HfNbN (P4/nmm, No. 129) / r2SCAN / Hf 5d orbital occupancy per atom 2.4 / barycentre of the filled part of the Hf 5d band referenced to the Fermi energy -3.74 eV / Nb 4d orbital occupancy per atom 4.2 / barycentre of the filled part of the Nb 4d band referenced to the Fermi energy -1.95 eV / N 2p orbital occupancy per atom 4.1 / barycentre of the filled part of the N 2p band referenced to the Fermi energy -5.37 eV
Cd2I3Br (Pmm2, No. 25) / r2SCAN+rVV10 / Cd 4d orbital occupancy per atom 10 / centre of gravity of the occupied Cd 4d states with respect to the top of the valence band -7.84 eV / I 5p orbital occupancy per atom 5.5 / centre of gravity of the occupied I 5p states with respect to the top of the valence band -1.49 eV / Br 4p orbital occupancy per atom 5.6 / centre of gravity of the occupied Br 4p states with respect to the top of the valence band -2.11 eV
NaZnSbSe3 (P21/m, No. 11) / r2SCAN+rVV10 / Zn 3d orbital occupancy per atom 10 / centre of gravity of the occupied Zn 3d states with respect to the top of the valence band -6.47 eV / Sb 5s orbital occupancy per atom 1.9 / centre of gravity of the occupied Sb 5s states with respect to the top of the valence band -8.06 eV / Sb 5p orbital occupancy per atom 2.4 / Se 4p orbital occupancy per atom 4.8
Fr2AgBiCl6 (Fm-3m, No. 225) / r2SCAN+rVV10 / Ag 4d orbital occupancy per atom 9.9 / centre of gravity of the occupied Ag 4d states with respect to the top of the valence band -2.40 eV / Bi 6s orbital occupancy per atom 2.0 / centre of gravity of the occupied Bi 6s states with respect to the top of the valence band -9.93 eV / Bi 6p orbital occupancy per atom 1.9 / Cl 3p orbital occupancy per atom 5.6
MgZr5Ru4 (P4/mmm) / r2SCAN / Zr 4d orbital occupancy per atom 3.0 / barycentre of the filled part of the Zr 4d band referenced to the Fermi energy -2.55 eV / Ru 4d orbital occupancy per atom 7.4 / barycentre of the filled part of the Ru 4d band referenced to the Fermi energy -2.75 eV
C17H15NS (P21, No. 4) / r2SCAN+rVV10 / C 2p orbital occupancy per atom 2.8 / centre of gravity of the occupied C 2p states with respect to the top of the valence band -4.94 eV / H 1s orbital occupancy per atom 0.7 / centre of gravity of the occupied H 1s states with respect to the top of the valence band -5.64 eV / N 2p orbital occupancy per atom 3.5 / centre of gravity of the occupied N 2p states with respect to the top of the valence band -3.69 eV
Sr2CaPd4Ga3 (P-4m2, No. 115) / r2SCAN / Pd 4d orbital occupancy per atom 9.4 / barycentre of the filled part of the Pd 4d band referenced to the Fermi energy -3.21 eV / Ga 4s orbital occupancy per atom 1.4 / barycentre of the filled part of the Ga 4s band referenced to the Fermi energy -6.35 eV / Ga 4p orbital occupancy per atom 2.4 / barycentre of the filled part of the Ga 4p band referenced to the Fermi energy -2.37 eV
Pd3Ge (Pm-3m, No. 221) / r2SCAN / Pd 4d orbital occupancy per atom 9.3 / barycentre of the filled part of the Pd 4d band referenced to the Fermi energy -2.87 eV / Ge 4s orbital occupancy per atom 1.5 / barycentre of the filled part of the Ge 4s band referenced to the Fermi energy -8.54 eV / Ge 4p orbital occupancy per atom 2.5 / barycentre of the filled part of the Ge 4p band referenced to the Fermi energy -4.47 eV
Rb3YPu2S6 (C2/m) / r2SCAN+rVV10 / S 3p orbital occupancy per atom 4.8 / centre of gravity of the occupied S 3p states with respect to the top of the valence band -2.75 eV
TlNpO(PO4) (C2/c) / r2SCAN+U / Np 5f orbital occupancy per atom 3.7 / centre of gravity of the occupied Np 5f states with respect to the top of the valence band -1.17 eV / P 3p orbital occupancy per atom 1.0 / centre of gravity of the occupied P 3p states with respect to the top of the valence band -6.21 eV / O 2p orbital occupancy per atom 4.9 / centre of gravity of the occupied O 2p states with respect to the top of the valence band -3.74 eV
ZnFe2F6 (P42/mnm, No. 136) / r2SCAN+U / Zn 3d orbital occupancy per atom 10 / centre of gravity of the occupied Zn 3d states with respect to the top of the valence band -5.42 eV / Fe 3d orbital occupancy per atom 6.1 / centre of gravity of the occupied Fe 3d states with respect to the top of the valence band -3.26 eV / F 2p orbital occupancy per atom 5.8 / centre of gravity of the occupied F 2p states with respect to the top of the valence band -5.41 eV
Rb2As2P (Fmmm, No. 69) / r2SCAN+rVV10 / Rb 4p orbital occupancy per atom 6.0 / centre of gravity of the occupied Rb 4p states with respect to the top of the valence band -11.99 eV / As 4s orbital occupancy per atom 1.7 / centre of gravity of the occupied As 4s states with respect to the top of the valence band -10.83 eV / As 4p orbital occupancy per atom 3.7 / centre of gravity of the occupied As 4p states with respect to the top of the valence band -2.98 eV